Calculated properties

We ran PBEsol ΔSCF on r²SCAN+rVV10 geometries on a surface Hf atom (bonded to 5 O and N, and to N of the adsorbate; 1.2 Å below the adsorbate-free surface's top heavy atom) beside intact adsorbed NH3 on aminated monoclinic HfO2(001), with 3.8 bridging NH2 and 3.8 bridging OH per nm² (coverage 0.95 per nm²) (remark: its lab check passed, but had no case like this; the surface is metastable, as it has a lower form; less sure for a transition metal in a compound) and found that its ΔBE(Hf 4f7/2) vs. the substrate peak is -0.17 eV. We ran DFT (r2SCAN) on an In atom (neighbours O at 2.01, 2.05, 2.18 and 2.28 Å; nearest metal Ga at 2.94 Å; 5.08 Å from the defect) at an O vacancy holding one H (charge 0; as H on metal; the missing O was bonded to 2 Ga and 1 Zn; nearest metals Ga at 1.7 Å, Zn at 2.0 Å, Ga at 2.3 Å, Zn at 3.0 Å and Zn at 3.4 Å) in a-InGaZnO₄ (low density, 5.24 g/cc) (remark: a learned potential made the glass; it may ionize in a larger cell; this form is never the stable one in HSE06) and found that its s-projected atomic spin population (PAW sphere) is 0.049 electrons, its atomic p spin population (PAW sphere) is 0.051 electrons and its d-orbital spin population in the atom's PAW sphere is 0.019 electrons. We ran rev-vdW-DF2 on r²SCAN+rVV10 geometries on one N2 molecule in amorphous-phase CaMgSi₂O₆ (remark: not checked against measurements; a learned potential made the glass) and found that its ΔE_sol (free gas → lowest-energy site, negative if exothermic, median over 5 cells) is 0.68 eV. We ran LAK on r²SCAN geometries on an O atom (bonded to 3 Ga; 3.57 Å from the defect) at interstitial H (charge -1; as a hydroxyl; nearest metals Ga at 2.4 Å, Ga at 2.5 Å, Ga at 2.8 Å, Ga at 3.0 Å and Ga at 3.0 Å) in Ga₂O₃ with an amorphous structure (remark: such values missed their lab check; a learned potential made the glass; metals trap two of the electrons; includes a lasting rearrangement of the glass; the sign means little, as η is near 1) and found that its ¹⁷O quadrupole coupling constant (C_Q) is -4.32 MHz.